Simulation summary

As measured, SnSe2 (P-3m1) has a density of 6.01 g/cm³ (trigonal) and a cohesive energy of 3.03 eV per atom (heats of formation). Within r2SCAN+rVV10, 1T-SnSe2 (P-3m1) is found to have a ρ of 5.82 g/cm3, an E_compound − E_competing phases of -67 meV atom⁻¹ and a cohesion energy of 3.40 eV per atom. Within DFT-r2SCAN, Mg2WPt9 (P4/mmm) is found to have a ΔH_f of -0.53 eV per atom. Within PBE0, of the electrons alone, at long wavelengths, SrCu2O2 (I41/amd) is found to have an optical birefringence of 0.037 and a RI of 2.162. In2Te2S (Imm2) was studied in DFT-r2SCAN, where its total magnetic moment per atom equals 0.00 Bohr magnetons per atom. MnPt7 (Fm-3m) was studied in r2SCAN+DMFT at 600 K with a fixed double counting, paramagnetic, with an assumed rate for phonons (remark: with mostly assumed scattering), where its ρ(T = 600 K) calculated within DMFT equals 15 μΩ·cm. marcasite-type FeP2 (Pnnm) was studied in DFT-r2SCAN, where its atomic volume equals 12.6 Å³/atom. Li4Pd3Cu2 (P-1) (pair: Cu Pd) was studied in PET-MAD, in a cluster expansion on structures that the potential relaxed and DFT didn't, where its critical temperature for disordering predicted by a machine-learned interatomic potential's cluster expansion equals 640 K, its complete disordering temperature (MLIP-based cluster expansion) equals 1960 K, its anti-site defect concentration at T = 1000 K (MLIP-trained CE) equals 52 % and its ordering energy from an MLIP-based cluster expansion equals 35 meV atom⁻¹. Within DFT-r2SCAN, Cs2GeTe4 (Pnma) is found to have an atomic volume of 41.6 Å³/atom. Within r2SCAN+rVV10, sulvanite-type Cu3NbSe4 is found to have a LTC in the direction of easiest heat flow at room temperature from the phonon Boltzmann equation at the r2SCAN level of 6.07 W/m·K. Within r2SCAN+U, LaMoO3 (Pnma) is found to have a G of 69 GPa and a Young's modulus E of 183 GPa. Pd2SbPo (P-6m2) was studied in r2SCAN+rVV10, for the best-conducting or the mean polarisation (remark: above a zero of ε1 at 7.61 eV that is too damped to count), where its energy of the first plasmon for the polarisation of highest conductivity or averaged over polarisations equals 14.28 eV. Within r2SCAN with independent particles and HSE06's gap, where absorption reaches 1 per μm, GeSi7 (P-43m) (gap: HSE06, wavelength: 589, thickness: 500) (remark: 1.92 eV above the gap) is found to have a photon energy at which the absorption coefficient reaches 1 μm⁻¹ of 2.88 eV.